First-principles data

We ran r²SCAN+rVV10 on the (001) surface plane of BiSbTe3 (#10) and found that its semilocal electron affinity is 4.43 eV and its semilocal ionisation energy is 4.75 eV.